Calculated properties

r2SCAN+rVV10 predicts that the band of the N-H stretch of NH bonded to two Si (3 modes per cell) on amorphous Si3N4 with 4.3 F and 4.3 NH per nm² (1.2 nm² cell) (remark: not checked against measurements; one small patch, and a learned potential made the glass) has an infrared intensity (per cell, field normal to the surface) of 49 km/mol.
rev-vdW-DF2 predicts that the band of the Ge-H stretch of GeH bonded to three Ge (2 modes per cell) at the reacting site after the step GeH4(g) → GeH3* + H* (at two bonded surface atoms (bare Ge and bare Ge)) on Ge(110) covered with hydrogen except at the reacting site (1.4 nm² cell) (remark: not checked against measurements; the product may have lower forms) has an infrared intensity (per cell, field normal to the surface) of 20 km/mol.
DFT-PBEsol predicts that the band of the rock of CH3 bonded to N (the 3rd highest in wavenumber of 3 such; 2 modes per cell) at the reacting site after the step O-H* + SiMe2(NMe2)2 → O-SiMe2(NMe2)* + HNMe2 on hydroxylated α-Al2O3(0001) surface with 15.3 bridging OH groups per nm² (1.4 nm² cell) (remark: not checked against measurements; the product may have lower forms) has an infrared intensity (per cell, field normal to the surface) of 0.0 km/mol.
DFT-PBEsol predicts that the band of the bend of GeH bonded to Cl and two Si (the lower in wavenumber of 2 such; one mode per cell) at the reacting site before the step Cl* + H* → HCl(g) (with one atom from each of two neighbouring top atoms that aren't dimerised (GeH-Cl and GeH-H); each site atom also has an outer H) on otherwise H-covered Si(001)-2×1 (2.4 nm² cell) (remark: not checked against measurements; rough, from few k-points) has an infrared intensity (per cell, summed over both in-plane directions) of 1200 km/mol.
rev-vdW-DF2 gives the band of the O-H stretch of weakly hydrogen-bonded OH bonded to Si (2 modes per cell) at the reacting site before the step Mo(CO)6 → Mo(CO)5* + CO on α-cristobalite SiO2(101) surface with 4.9 single silanol groups per nm² (1.6 nm² cell) (remark: not checked against measurements) an infrared intensity (per cell, field normal to the surface) of 32 km/mol.
r2SCAN+rVV10 gives the band of the skeletal bend at OH bonded to three In (mixed with the skeletal bend at In bonded to six O; one mode per cell) at the reacting site after the step O-H* + HfCl4 → O-HfCl3* + HCl on hydroxylated bixbyite-phase In2O3(111) with 3.4 × 10¹⁴ bridging OH per cm² (1.8 nm² cell) (remark: not checked against measurements; the product may have lower forms; less sure, as it couples to atoms that were held) an infrared intensity (per cell, field normal to the surface) of 16 km/mol.
rev-vdW-DF2 gives the band of the bend of GeH bonded to two Ge and Si (mixed with the bend of GeH bonded to Ge and two Si; 2 modes per cell) on Si0.5Ge0.5(100), with OH on each dimer's Si and H on its Ge, on alternate sides of the row (1.2 nm² cell) (remark: not checked against measurements; one random arrangement of the alloy) an infrared intensity (per cell, field normal to the surface) of 0.1 km/mol.
rev-vdW-DF2 predicts that the band of the rock of CH3 bonded to C (the highest in wavenumber of 3 such; one mode per cell) at the reacting site after the step AsH2C(CH3)3(g) → AsHC(CH3)3* + H* (at two bonded surface atoms (bare Al and bare As)) on clean AlAs(110) (1.4 nm² cell) (remark: not checked against measurements; the product may have lower forms) has an infrared intensity (per cell, field normal to the surface) of 15 km/mol.
rev-vdW-DF2 gives the band of the antisymmetric deformation of NH3 bonded to Ga (mixed with the scissor of NH2 bonded to Ga; 6 modes per cell) on (0001) surface of GaN with three quarters of the outermost gallium atoms bonded to NH2 and the remainder to NH3 (1.0 nm² cell) (remark: not checked against measurements; the slab has an unscreened polarization field) an infrared intensity (per cell, field normal to the surface) of 3.2 km/mol.
rev-vdW-DF2 predicts that the band of the antisymmetric deformation of CH3 bonded to O (2 modes per cell) at the reacting site before the step OMe* + H* → MeOH (earlier: MeOH dissociates at a bond to H) on clean (0001) surface of ruthenium (1.0 nm² cell) (remark: not checked against measurements) has an infrared intensity (per cell, field normal to the surface) of 0.0 km/mol.
DFT-PBEsol predicts that the band of the rock of SiH3 bonded to Si (mixed with the motion of the slab's own bonds; 4 modes per cell) at the reacting site after the step Si2H6(g) → SiH3* + SiH3* (at the two atoms of one dimer (bare Si and bare Si)) on (001)-oriented Si0.25Ge0.75 (2×1 surface, H-capped apart from the active site) (2.5 nm² cell) (remark: not checked against measurements; the product may have lower forms) has an infrared intensity (per cell, field normal to the surface) of 0.7 km/mol.
DFT-PBEsol gives the band of the Hf-F stretch of F bonded to three Hf (mixed with the skeletal bend at Hf bonded to five F and four O; skeletal bend at Hf bonded to four F and three O; 5 modes per cell) on fluorinated monoclinic HfO2(-111), with 18.3 F per nm² (1.3 nm² cell) (remark: not checked against measurements; less sure, as it couples to atoms that were held) an infrared intensity (per cell, field normal to the surface) of 8.5 km/mol.